compound & symmetry & functional & result \\
\hline
Ag2HgF6 & P-1 & r²SCAN+rVV10 & average Bader volume of Ag 15.5 Å3; average Bader volume of Hg 17.9 Å3; average Bader volume of F 13.3 Å3 \\
trigonal K3Cu2HgF9 & #164 & r2SCAN meta-GGA & formation energy from the elements -2.28 eV per atom \\